Simulation summary

According to DFT (r2SCAN), Br on O's site in YAG (Y3Al5O12) (Ia-3d) has a shortest Br–Al bond length, q = +1 of 2.32 Å and a Br off-site displacement, q = +1 of 0.33 Å.